First-principles data

When Sr2RuH6(110) surface in Fm-3m (t_film = 5.3 Å) is calculated with DFT-LDA, the calculated E_g^dir is 2.469 eV.
We ran r2SCAN meta-GGA on a neutral Sc vacancy (12-fold site) in Sc3Cu6Ga5 in C2/m (28-atom cell) and found that its D(E) averaged from about 0.4 eV below to about 0.4 eV above E_F is 0.451 states/eV per atom.
When Be2Ru in P6_3/mmc is calculated with r2SCAN meta-GGA, the D(E) averaged from about 0.4 eV below to about 0.4 eV above E_F is 0.608 states/eV per atom.
When a neutral Rb vacancy in RbTlC2O6 in R-3 (40-atom cell) is calculated with r2SCAN meta-GGA, the total magnetization of the cell is 1 Bohr magnetons and the max. atomic spin moment m_s is 0.040 Bohr magnetons.
When SrAg2Al2(100) surface in I4/mmm (t_film = 8.7 Å) is calculated with r2SCAN meta-GGA (remark: doubtful), the D(E) averaged from about 0.2 eV below to about 0.2 eV above E_F is 0.603 states/eV per atom.
When CrN(110) surface in I4/m (t_film = 15.9 Å) is calculated with DFT (PBEsol), the average nearest-neighbor distance ⟨d_NN⟩ is 1.805 Å, the film thickness (nucleus to nucleus) is 14.18 Å and the minimum nearest-neighbour distance is 1.776 Å.
We ran r2SCAN+D3(BJ)-ATM on a neutral N vacancy (site 1 of 3) in VS2N3Br2 in P-1 (32-atom cell, from the pure elements) and found that its ΔE_f is -0.4 eV.
When S_Se in a sheet of CrSeBr (sublattice concentration 1/12) is calculated with HISS, the ionization potential (IP) is 7.0 eV.
We ran r2SCAN meta-GGA on Mo6NiRh in Pm-3 and found that its bulk elastic modulus is 271 GPa.
We ran DFT (PBEsol) on BaZn2Al in R-3m and found that its calculated electronic band gap is 0.0 eV.
When FeAl6 in Cmcm is calculated with DFT (PBEsol), the D(E) averaged from about 0.4 eV below to about 0.4 eV above E_F is 0.329 states/eV per atom.
When Zr3MoC2N2 in Cm is calculated with r2SCAN meta-GGA, the calculated electronic band gap is 0.0 eV.
We ran EAM (force field) on FePt3Cu2 in Cmmm and found that its bulk elastic modulus is 200 GPa.
We ran DFT (PBEsol) on BaMg2AgGe in I4mm and found that its D(E) averaged from about 0.4 eV below to about 0.4 eV above E_F is 0.454 states/eV per atom.
When Zr3S2Se4 in C2/m is calculated with GLLB-SC, the calculated electronic band gap is 1.2 eV.
When Nb5Ir4Pd(101) surface in P4/mmm (t_film = 8.4 Å) is calculated with r2SCAN meta-GGA, the vacuum work function is 4.1 eV.
When V_Ca^{0} in Ca2Pt4SnSi3 in P-4m2 (supercell of 30 atoms) is calculated with MVS, the D(E) averaged from about 0.4 eV below to about 0.4 eV above E_F is 0.430 states/eV per atom.
We ran DFT-LDA on a (10-10)-oriented film of FeB2 (ca. 10 Å thick) and found that its D(E) averaged from about 0.2 eV below to about 0.2 eV above E_F is 0.417 states/eV per atom, its spin polarization near the Fermi level is -7.01 % and its max. atomic spin moment m_s is 0.574 Bohr magnetons.
We ran EAM (force field) on Co4NiPd3 in P-6m2 and found that its bulk elastic modulus is 167 GPa.
When a (110)-oriented film of Ca4Al2N (ca. 8 Å thick, in the ordered crystal's own setting, outermost Ca sites occupied by Ba) is calculated with HSE06 hybrid DFT, the D(E) averaged from about 0.2 eV below to about 0.2 eV above E_F is 0.320 states/eV per atom.
When V_As^{0} (site 1 of 3) in Ga4BAs3Sb2 in R3m (supercell of 40 atoms) is calculated with Hartree-Fock (remark: doubtful), the total magnetization of the cell is 0.500 Bohr magnetons and the max. atomic spin moment m_s is 0.268 Bohr magnetons.
We ran MACE-MPA-0 (machine-learned potential) on Y8O3N3 in C222 and found that its Hill shear modulus is 74.38 GPa, its Young's modulus E in the Hill approximation is 183.2 GPa, its highest phonon frequency at q = 0 for the cell used in the calculation is 442.5 cm-1, its mixing energy relative to Y4N3 and Y4O3 in the I4/mmm structure is -25.26 meV atom⁻¹, its isotropic Poisson ratio (VRH) is 0.232 and its aggregate compressional wave velocity V_P is 6.123 km/s.
We ran PBE0 on V_S^{0} (site 2 of 2) in CsScS2 in R3m (supercell of 28 atoms) (remark: doubtful: the moment doesn't fit the electron count, so bands are partly filled on this k-mesh) and found that its calculated maximum bandgap in the neighbourhood of the Fermi energy is 2.231 eV, its calculated energy separation between the highest filled and lowest empty states is 0.000 eV, its total magnetization of the cell is 1.25 Bohr magnetons and its max. atomic spin moment m_s is 0.100 Bohr magnetons.
When CrMo3C2N2 in P3m1 is calculated with DFT (PBEsol), the bulk elastic modulus is 373 GPa.